Computed values

| formula | space group | system | method | result |
|---|---|---|---|---|
| TlOCl | Pmmn | ultrathin sheet, 3 layers thick | rVV10 | VBM depth below vacuum 7.64 eV |
| PdZn3 | I4/mmm | neutral Zn-on-Pd antisite, 36-atom cell | optPBE-vdW | electronic DOS in a window of about ±0.4 eV centered on the Fermi energy 0.206 states/eV per atom |
| Sn₂Pb₃Se₂Te₃ | C2/m | (1 0 0) facet, 6.4 Å thin film | HSE | calculated band gap Eg 0.50 eV |
| barium strontium aluminum oxide BaSrAl₄O₈ | Imm2 | neutral O self-interstitial (Oᵢ), 28-atom supercell, elemental reference states | GGA-PBEsol | formation energy E_f 1.14 eV |